First-principles data

r2SCAN run on interstitial Cu at the Σ7 (21-30) twin boundary in WC-type TaN, solute concentration at the boundary of 1 atom/0.90 nm² (remark: not checked against measurements; it's nearly two separate defects in one place) finished: most negative segregation energy from an interstitial site in bulk TaN (negative if segregation is favoured) = -6.21 eV